First-principles data

- a-HfO2 (F coverage: 6.7 nm⁻²), reaction F* + HfCl4 → Cl* + HfFCl3 at a full inhibitor layer of aniline (bound by aniline → aniline*; 3.3 per nm²), less one molecule per cell,, A = 1.19 nm², P = 10 Pa: transition-state theory on ωB97M-V//r²SCAN+rVV10 (remark: not checked against measurements; one patch of a glass that a learned potential made; the slab has a lower form; with estimated vibrations) log10 of the site-normalized net reaction rate in s⁻¹ at 150 °C, with competing channels neglected 4.2, log10 of the site-normalized net reaction rate in s⁻¹ at 250 °C, with competing channels neglected 4.1, log10 of the site-normalized net reaction rate in s⁻¹ at 350 °C, with competing channels neglected 4.1
- bare TiN(100), reaction C4H7O2* → C3H7* + CO2 at a full inhibitor layer of butanoic acid (bound by nPrCOOH → C4H7O2* + ½ H2; 5.6 per nm²), 1.78 nm² cell: transition-state theory on r²SCAN+rVV10 (remark: this method missed its lab check on layers' densities and losses; a higher saddle may lie on the way; faster ways of decomposing weren't searched; the loss may only thin the layer; with estimated vibrations) log10 of the site-normalized net reaction rate in s⁻¹ at 150 °C, with competing channels neglected -24.0, log10 of the site-normalized net reaction rate in s⁻¹ at 250 °C, with competing channels neglected -16.9, log10 of the site-normalized net reaction rate in s⁻¹ at 350 °C, with competing channels neglected -12.0, log10 of the site-normalized net reaction rate in s⁻¹ at 450 °C, with competing channels neglected -8.5